We ran TASK on VSnS$_{4}$ (P2/c) and found that its density of states within about 0.4 eV of the Fermi level is 0.229 states/eV per atom, its spin polarisation near the Fermi level is 97.28 % and its largest spin moment on one atom is 1.352 μB. We ran PBEsol on MoRh4 (I4/m) (remark: without LO-TO splitting) and found that its highest zone-center phonon frequency is 224 cm-1. When the (100) surface of TlHBr2 (I4/mcm) (3.7 Å film) is calculated with PBEsol, the ionization energy is 6.36 eV. We ran BEEF-vdW on neutral interstitial H (H$_\text{i}$) in NaBe$_{4}$As$_{3}$ (P4/mmm) (64-atom supercell) and found that its net spin moment of the cell is 0.998 μB. We ran HSE06 on the MgLa$_{2}$Co$_{2}$ (1 0 1) surface (P4/mbm) (film thickness 8.7 Å) (remark: doubtful: it includes the strain energy of another functional's geometry) and found that its surface energy is 0.60 J/m2. When a 2D form of RhAlCl$_{6}$ is calculated with r2SCAN, the theoretical widest gap near the Fermi level is 2.395 eV and the theoretical gap between filled and empty levels is 2.395 eV. We ran PBEsol+SOC on ilmenite-type zinc metasilicate and found that its theoretical widest gap near the Fermi level is 3.918 eV and its theoretical gap between filled and empty levels is 3.918 eV. When Ta3WMo (C2/m) is calculated with PBEsol, the volume is 16.7 Å³/atom.